Calculated properties

* iridium (Ir) (Fm-3m), Arᵢ diffusion, highest-energy transition state of 3D migration, Ar neighboring 4 Ir, host Ir off-site: r2SCAN vibrational quantum of Ar for the lower of two modes orthogonal to the reaction coordinate (rigid host) 35 meV, higher vibrational energy ħω of Ar perpendicular to the migration path (host atoms fixed) 52 meV
* SiClF₃(ads) → SiClF₂(ads) + F(ads) on tetragonal MoSi₂(110) (Mo/Si termination): r2SCAN+rVV10//rev-vdW-DF2 (remark: the same calculation in rev-vdW-DF2 missed its lab check; DFT didn't follow the whole path) barrier height from the adsorbed reactant to the transition state 0.67 eV, apparent activation energy relative to the gas-phase reactant 0.13 eV
* added Rh atom in a-HfAl₂O₅, +1 charge state, average over supercells: r2SCAN (remark: a learned potential made the glass) Rh Bader charge, transition-state configuration of migration 0.47 e, net spin moment at the migration saddle point 0.0 μ_B, nearest-neighbor distance of Rh at the transition state of migration 2.01 angstrom, transition-state strain energy of the glass matrix for migration 1.17 eV
* monoclinic hafnium dioxide (P2₁/c), W(Hf)–V(O) center, charge -1, spin 3/2, on the O site with 3 Hf at a mean 2.08 Å, about C1 symmetry, nucleus: O with 2 Hf at 2.03 to 2.13 Å and 1 W at 2.07 Å, 2.07 Å from the atom with the most spin: PBEsol on HSE06 geometries ¹⁷O A_iso 1.80 MHz, anisotropic part b of the ¹⁷O hyperfine interaction (A∥ = a_iso + 2b) 2.16 MHz, C_Q(¹⁷O) -2.17 MHz, spin-up minus spin-down electron count in the atom's Voronoi cell 0.132 electrons
* Ga adatom on Au(111): r2SCAN+rVV10 d_min(adatom–Au) at the saddle point of the lowest-energy hopping path 2.53 angstrom, transition-state height above the clean surface's topmost atom, for the lowest-barrier hop 1.97 angstrom, Bader charge at the transition state for the most favourable hop 0.54 e, Hirshfeld spin moment (absolute value) of the diffusing adatom at the top of the lowest hopping barrier 0.00 μ_B
* Ti/Os(0001) (single adatom, B step, triangular microfacet): transition-state theory on r2SCAN+rVV10 (remark: this method missed its lab check on barriers; the prefactor is assumed, and may be tenfold off) interlayer mass-transport rate per path, exchange mechanism, downward, at 25 °C 4.1e-11 s⁻¹, interlayer mass-transport rate per path, exchange mechanism, downward, at 100 °C 1.7e-06 s⁻¹, interlayer mass-transport rate per path, exchange mechanism, downward, at 250 °C 0.30 s⁻¹, interlayer mass-transport rate per path, exchange mechanism, downward, at 400 °C 240 s⁻¹
* a C dangling bond (backed by three Si) with added O near the interface of SiO2 on the polar faces of 4H-SiC, 1.0 Å into the 4H-SiC from interface 2, the C face, (000-1), of 4H-SiC against SiO2: HSE06 (remark: one site in one model) net spin magnetic moment in charge state 0 1 μ_B, minimum bond length at the O atom (O–C bond), charge state 0 1.324 angstrom, IAO partial charge on O (charge state 0) -0.41 e, Hirshfeld spin moment of the O atom carrying the most spin, charge state 0 0.55 μ_B
* bare Ru(0001), band of the antisymmetric Ti-N stretch of N bonded to two C, Ru and Ti (mixed with the skeletal bend at N bonded to two C, Ru and Ti; one mode per cell) at the reacting site after the step Ti(NMe2)4 → Ti(NMe2)3* + NMe2*, 1.0 nm² cell: rev-vdW-DF2 (remark: not checked against measurements; the product may have lower forms) IR band intensity per simulation cell (electric field along the surface normal) 0.2 km/mol
* aqueous conversion of [Ru(NH3)4(H2O)2]⁴⁺ (octahedral, triplet) to [Ru(NH3)4(H2O)3]⁴⁺ (capped trigonal prismatic, singlet), balanced with H2O(l): ωB97M-V/SMD//B3LYP-D4 with no outer waters (remark: not checked against measurements) ΔG° at 25 °C 10.1 kJ/mol
* Y adatom on bare AlN(10-10): transition-state theory on rev-vdW-DF2 with r2SCAN+rVV10's prefactor (remark: the same calculation in r2SCAN+rVV10 missed its lab check on barriers) single-path hopping rate in the most favorable direction at 25 °C 2.0 s⁻¹, single-path hopping rate in the most favorable direction at 100 °C 630 s⁻¹, single-path hopping rate in the most favorable direction at 250 °C 450000 s⁻¹, single-path hopping rate in the most favorable direction at 400 °C 1.7e+07 s⁻¹
* OH/H-terminated Ge(100)-(2×1) (one of each per dimer, all OH on the same side of the dimer row), C atom (in C5H2F6O2; bonded to 2 C and O) of reacted hexafluoroacetylacetone (enol) (turned into C5H3F6O3 (with OH from the slab, on Ge)), surface concentration Γ = 0.78 nm⁻²: PBEsol ΔSCF on r2SCAN+rVV10 geometries (remark: not checked against measurements; other products may be lower; less sure, as electrons probably drifted into a level that the hole pulls down) C 1s BE shift from the C site in an isolated Hhfac molecule coordinated to O and 2 C (adjacent non-hydrogen atoms at 1.31, 1.36 and 1.52 Å) -2.55 eV
* cubic Y2O3 (Ia-3), Sc on Y's site, in its lowest form at each charge: HSE06 (remark: the supercell may bias an open shell's anisotropy; not checked against measurements) minimum dE_f/dε over defect orientations for biaxial tensile strain in the (001) plane, q = -1, E_F at the VBM 40 meV/%, max. slope of formation energy vs. (001) biaxial tensile strain across orientational variants of the defect, q = -1, E_F = VBM 42 meV/%, rate of change of the formation energy with uniaxial-stress tensile strain along [110], q = -1, Fermi energy at the valence band edge, lowest value over orientations -3 meV/%, strain coefficient of the formation energy (tension positive) for uniaxial loading along [110] with free lateral relaxation, most positive over orientations, charge -1, Fermi level at E_V 34 meV/%
* bare β-Mo2N(001), ordered monolayer of the carboxylic acid C5H10O2 (R-COOH → RCOO* + ½ H2, R = butyl): r2SCAN+rVV10 on rev-vdW-DF2 geometries (remark: this kind of calculation missed its lab check; r2SCAN+rVV10's magnetism here may be an artefact) grafting density σ with the lower energy per molecule (tested at 3.69 and 5.54) 3.69 molecules/nm²
* orthorhombic perovskite lead zirconium oxide (Pbam), K(Pb), 4h lattice site, 8-fold coordinated by oxygen, mean distance 2.73 Å, best-case growth for forming this defect, potassium chemical potential at -2.17 eV and lead at -1.39 eV with respect to their elemental values: r2SCAN with HSE06 band edges (remark: not checked against measurements) formation energy at the VBM for charge state +1 0.27 eV, formation energy at the VBM for charge state -1 1.15 eV, midgap formation energy -0.78 eV
* wurtzite GaN (P63mc), F on N's site next to Mn on Ga's site, charge +2, spin 2, about Cs symmetry, nucleus: Ga with 4 N at 1.94 to 1.97 Å, 3.3 Å from the atom with the most spin: PBEsol on HSE06 geometries ⁶⁹Ga nuclear quadrupole coupling eQV_zz/h 6.59 MHz, spin-up minus spin-down electron count in the atom's Voronoi cell 0.012 electrons
* a regular Si-O bond near the interface of orthorhombic Hf0.5Zr0.5O2(100) on amorphous SiO2, 0.1 Å into the amorphous SiO2 from interface 2, total charge 0, reaction: among the atoms of Si-O + H2, a step that breaks Si-O and H-H and forms Zr-O, Si-H and O-H: r2SCAN+rVV10 (remark: one path at one site in one model; a more direct path may be much lower; not checked against measurements) forward reaction barrier 2.63 eV, activation energy for the reverse reaction, E_a,r 0.75 eV
* amorphous In-Ga oxide (In:Ga = 3:1), Ga atom (bonded to 6 O; 2.43 Å from the defect) at interstitial H (charge +1; as a hydroxyl; nearest metals Ga at 2.4 Å, In at 2.6 Å, In at 2.7 Å, In at 2.8 Å and In at 3.1 Å): r2SCAN (remark: not checked against measurements; a learned potential made the glass; without the cell's charged background, about 0.2 eV higher per unit of positive charge; with the core hole its sign may differ) initial-state Ga 1s core-level binding energy shift relative to the Ga average in the defect-free film -0.40 eV, initial-state gallium 1s core-electron binding energy minus that of the same atom without the defect 0.12 eV
* the reaction CH3CHCH2* → CH3CHCH* + H* on Si/Ti-terminated Ti5Si3(0001): r2SCAN+rVV10//rev-vdW-DF2 (remark: not checked against measurements; run without spin, with rev-vdW-DF2's change with spin added; the program warned about an electronic state) Δ_rE for separately adsorbed species -1.21 eV
* bare Cu(111), Cl atom (in Cl3Mo; bonded to Mo, and to 2 Cu of the surface) of the adsorbed product of the step MoCl4* → MoCl3* + Cl* (earlier: MoCl5 dissociates at its bond to Cl), coverage 1.14 per nm²: RPBE ΔSCF on r2SCAN+rVV10 geometries (remark: its lab check passed, but had no case like this; the product may have lower forms) Cl 2p3/2 core-level binding energy relative to E_F (calibrated against one experimental peak) 198.56 eV
* SrTiO₃/SrSnO₃ superlattice (perovskite structure, (110) orientation), alternating 1 and 1 cation planes, zero stress: LDA (remark: not checked against measurements) energy of formation from the perovskites, 0.5 SrTiO₃ + 0.5 SrSnO₃ 65.7 meV per formula unit
* β-Si₃N₄(0001) terminated with 6.0 NH₂/nm² and 6.0 NH/nm², etch step (*N)2(*NH)SiF + HCl(g) → (*N)(*NH)SiClF + *NH (HCl breaking the Si-N back bond (to *N)), 1.50 nm² surface cell: rev-vdW-DF2//r2SCAN+rVV10 (remark: r2SCAN+rVV10 missed its lab check on barriers; a higher saddle may lie on the way; the saddle covers only a later part of the step; the saddle covers only part of the step) backward reaction barrier 0.27 eV
* clean nickel (111) surface, ordered monolayer of the amine C4H11N (R-NH2 → RNH2*, R = butyl), 4.81 × 10¹⁴ molecules/cm², 1 per cell: rev-vdW-DF2 (remark: not checked against measurements) ΔE_rxn per molecule (vs uncoated surface + gas, negative if favourable) -1.10 eV, area-normalised energy of reaction between the uncoated substrate and the vapour (negative when exothermic) -5.3 eV/nm², WF of the uncoated surface 5.37 eV
* parallel-stacked CdI₂-type ZnBr₂-on-ZrS₂ bilayer, AbC BcA, site letters run upward, cations lowercase and anions uppercase, layers constrained to equal in-plane lattice constants: rev-vdW-DF2 with spin-orbit coupling (remark: not checked against measurements) theoretical bandgap energy 1.15 eV
* RuCl₂(CO)₃* + H* → RuCl(CO)₃* + HCl* at the Al-terminated (100) facet of RuAl with 13.0 H per nm² already preadsorbed, surface cell area 1.07 nm²: rev-vdW-DF2 (remark: this method missed its lab check on clean surfaces' barriers; only an estimate, as no saddle converged; the clean surface's value is doubtful) ΔE_a,app (covered − clean), with gas-phase reference states 0.05 eV
* P63mc 4H-SiC with 1.56% substitution of Si by Mg (7.6×10²⁰ cm⁻³), periodic array of neutral dopants, site beside 4 C (quasi-cubic), at the undoped r2SCAN lattice, site symmetry 3m: r2SCAN (remark: not checked against measurements; another form is close in energy, and other methods may prefer it) mean linear strain ε_lin if the fixed-cell constraint were released 0.186 %, relative change in lattice parameter c on relaxing the cell 0.180 %, fractional change in lattice spacing normal to c if the supercell were relaxed 0.189 %, doping-induced linear strain coefficient β (ε = βN) 2.46 Å³, theoretical energy gap change attributable purely to doping-induced lattice strain 0.001 eV
* monoclinic ZrO2 (P21/c), Ga on Zr's site next to Ta on Zr's site, charge +1, spin 1/2, about C1 symmetry, nucleus: O with 1 Ga at 2.15 Å and 2 Zr at 2.27 to 2.30 Å, with the most spin: DD-PBE0 on HSE06 geometries (remark: a lower, rearranged state exists) ¹⁷O A_iso -45.1 MHz, anisotropic part b of the ¹⁷O hyperfine interaction (A∥ = a_iso + 2b) -127 MHz, C_Q(¹⁷O) -14.2 MHz, spin-up minus spin-down electron count in the atom's Voronoi cell 0.871 electrons
* clean aluminum (111) surface, ordered monolayer of the carboxylic acid C7H6O2 (R-COOH → RCOO* + ½ H2, R = phenyl), 4.15 × 10¹⁴ molecules/cm², 2 per cell: rev-vdW-DF2 (remark: this kind of calculation missed its lab check; such changes were mostly too negative; a thicker slab binds a little more weakly) work-function modification Δϕ due to the coating -1.55 eV
* amorphous mixed oxide of indium, gallium and zinc in the atomic proportions 10:1:1, O atom (bonded to 2 In, 1 Ga and 1 Zn; 3.20 Å from the defect) at an O vacancy (charge +2; the missing O was bonded to 4 In; nearest metals In at 2.1 Å, In at 2.4 Å, In at 2.4 Å, In at 2.7 Å and In at 3.6 Å): LAK on r2SCAN geometries (remark: such values missed their lab check; a learned potential made the glass) ¹⁷O NMR quadrupolar coupling parameter C_Q -2.06 MHz
* Pt(CH₂CHCH₂)* + O* → Pt* + CH₂CH(CH₂)O* on Pt(111): optB88-vdW//rev-vdW-DF2 (remark: this method puts whole depositions too far uphill) Δ_rE for separately adsorbed species 0.62 eV
* the reaction Hf(NH)F4* → HfF4* + NH* on Hf/N-terminated HfN(100): r2SCAN+rVV10//rev-vdW-DF2 (remark: this method puts whole depositions too far uphill) Δ_rE for separately adsorbed species 2.03 eV
* bare Ta(110) surface, surface Ta atom (bonded to 10 Ta, and to O of the adsorbate; 0.1 Å above the adsorbate-free surface's top heavy atom; one of 3 alike) beside reacted N2O (split into N2 (on Ta) and O (on Ta)), surface concentration Γ = 0.81 nm⁻²: r2SCAN ΔSCF on r2SCAN+rVV10 geometries (remark: other products may be lower) Ta 4f7/2 core-level binding energy relative to E_F (calibrated against one experimental peak) 22.36 eV, Ta 4f7/2 chemical shift referenced to the substrate's own Ta 4f7/2 line 0.79 eV, Ta 4f7/2 BE shift from the substrate line (initial-state part only) 0.83 eV, final-state term of ΔE_B(Ta 4f7/2) relative to the substrate peak -0.04 eV
* layered hexagonal (held flat) AlN with Zn on 16.7% of the cation sites and Hf on 16.7% of the cation sites, clamped to the wurtzite phase's (0001) plane at +3% biaxial strain, one quasi-random Al32Zn8Hf8N48 cell: PBEsol (remark: not checked against measurements) unit-cell edge length a 3.315 angstrom, lattice parameter c 4.441 angstrom